## TiN, (110) surface plane, 8.9 Å film
PBE results
remark: doubtful: it includes the strain energy of another functional's geometry
surface energy per unit area: 2.6 J/m²

## CsNa2BO3 (Pmmn, No. 59), (100) surface plane, 11.7 Å film
PBE results
surface energy per unit area: 0.5 J/m²